DFT results

Task: estimate the r2SCAN result for ScO(OH) (Pmn21).
Answer: r2SCAN high-frequency relative permittivity 3.84

Task: estimate the r2SCAN result for KBaScH6 (F-43m, No. 216).
Answer: r2SCAN high-frequency relative permittivity 3.49

Q: What does r2SCAN give for Cs2CuScI6 (Fm-3m, No. 225)?
A: The r2SCAN high-frequency relative permittivity is 5.02.

Q: What does r2SCAN give for Li2BeCl4 (I-4, No. 82)?
A: The r2SCAN high-frequency relative permittivity is 2.52.

Task: estimate the r2SCAN result for Ba3I5Cl (Amm2, No. 38).
Answer: r2SCAN high-frequency relative permittivity 4.00

Task: estimate the r2SCAN result for K2Ni3Te4 (Fmmm).
Answer: r2SCAN high-frequency relative permittivity 9.97

Q: What does r2SCAN give for KAgTe (P4/nmm, No. 129)?
A: The r2SCAN high-frequency relative permittivity is 5.97.

Task: estimate the r2SCAN result for Mg2TaN3 (C2/m).
Answer: r2SCAN high-frequency relative permittivity 7.31

Task: estimate the r2SCAN result for Na9H4F5 (Pmmn, No. 59).
Answer: r2SCAN high-frequency relative permittivity 2.23

Task: estimate the r2SCAN result for LiYS2 (I4_1/amd, No. 141).
Answer: r2SCAN high-frequency relative permittivity 5.44

Task: estimate the r2SCAN result for AlRhO3 (P63/mmc).
Answer: r2SCAN high-frequency relative permittivity 5.81

Q: What does r2SCAN give for CsNbMoO6 (Ima2, No. 46)?
A: The r2SCAN high-frequency relative permittivity is 4.98.

Q: What does r2SCAN give for LaScS3 (Cmcm, No. 63)?
A: The r2SCAN high-frequency relative permittivity is 7.43.

Q: What does r2SCAN give for TlPd2Se3 (R-3m, No. 166)?
A: The r2SCAN high-frequency relative permittivity is 17.08.

Task: estimate the r2SCAN result for LiSi2N3 (Cmc2_1, No. 36).
Answer: r2SCAN high-frequency relative permittivity 4.02

Q: What does r2SCAN give for RbSr2Ta3O10 (P4/mmm, No. 123)?
A: The r2SCAN high-frequency relative permittivity is 3.82.

Task: estimate the r2SCAN result for ZnGaSiAs3 (Cm, No. 8).
Answer: r2SCAN high-frequency relative permittivity 11.41

Q: What does r2SCAN give for KTl2GaF6 (Fm-3m, No. 225)?
A: The r2SCAN high-frequency relative permittivity is 2.74.

Q: What does r2SCAN give for LaCeTaO6 (P321, No. 150)?
A: The r2SCAN high-frequency relative permittivity is 5.05.

Q: What does r2SCAN give for tetragonal double perovskite Sr2GaSbO6?
A: The r2SCAN high-frequency relative permittivity is 3.98.

Q: What does r2SCAN give for Ga3Al2P3S3 (Pmm2)?
A: The r2SCAN high-frequency relative permittivity is 6.56.

Task: estimate the r2SCAN result for KYCdTe3 (R3m, No. 160).
Answer: r2SCAN high-frequency relative permittivity 6.25

Q: What does r2SCAN give for coesite (SiO2)?
A: The r2SCAN high-frequency relative permittivity is 2.54.
In experiments on SiO2 (α-quartz, P3121), the electronic permittivity is 2.4.

Q: What does r2SCAN give for K4S3Cl2 (Pmc2_1, No. 26)?
A: The r2SCAN high-frequency relative permittivity is 3.04.